DFT results

1. NbLa2O5 (space group Cm): DFT (r2SCAN) mean atomic volume 15.8 A^3/atom